First-principles data

Within DFT (PBEsol), tetragonal Nb3 Rh2 Ti1 (space group P4mm) is found to have a compression modulus of 207 GPa.